compound	space group	functional	result	experimental value
monoclinic Tl2SnTeSe	P21/m, no. 11	HSE06 hybrid DFT	computed bandgap 0.0 eV	-
tetragonal Sc2CoRh	P4/mmm, no. 123	r2SCAN meta-GGA	principal component of the electric field gradient at the scandium site -1.14 ×10²¹ V/m²; η_Q(Sc) 0.67; abs(C_Q) for Sc 6.08 MHz; maximum scandium nuclear quadrupole resonance (NQR) frequency 1.24 MHz; principal component of the electric field gradient at the cobalt site -0.37 ×10²¹ V/m²; η_Q(Co) 0.00	-
tetragonal YPt7Sn2Ge2	I4/mmm, no. 139	r2SCAN meta-GGA	volume-specific absorption cross-section σ_abs/V of a small sphere in H₂O (400–700 nm) 14 μm²/μm³; volume-specific absorption cross-section σ_abs/V of a small sphere in H₂O (700–1350 nm) 5.4 μm²/μm³	-
Ba6TeSe2S3	C2/m	r2SCAN+rVV10	elastic stiffness constant C44 39.4 GPa; elastic stiffness constant C55 19.9 GPa; elastic stiffness constant C66 17.7 GPa; elastic stiffness constant C15 10.0 GPa; elastic stiffness constant C25 -5.3 GPa; elastic stiffness constant C35 -4.7 GPa	-
triclinic C8H16Mn3N6O16	P-1, no. 2	r2SCAN+U+rVV10	volume per atom 10 Å³/atom	-
monoclinic Sc2V4Ga3N3	C2/c, no. 15	r2SCAN meta-GGA	Sc 3d partial density of states at the Fermi level per eV per Sc atom 0.32; V 3d partial density of states at the Fermi level per eV per V atom 0.94; Ga 4s partial density of states at the Fermi level per eV per Ga atom 0.023; Ga 4p partial density of states at the Fermi level per eV per Ga atom 0.12; N 2p partial density of states at the Fermi level per eV per N atom 0.085	-
monoclinic Cs3PuCl7	Cm, no. 8	r2SCAN+rVV10	E_hull 64 meV atom⁻¹; cohesive energy 3.67 eV/atom; ρ_calc 3.78 g/cm^3; formation energy per atom including spin-orbit coupling -2.300 eV/atom	-
Fe3Si	P63/mmc	r2SCAN meta-GGA	site-resolved magnetic moment (Fe) 2.51 μ_B; site-resolved magnetic moment (Si) -0.16 μ_B	Fe3Si (DO3, Fm-3m): ordered moment 2.3 μB (for Fe, B site, neutron diffraction)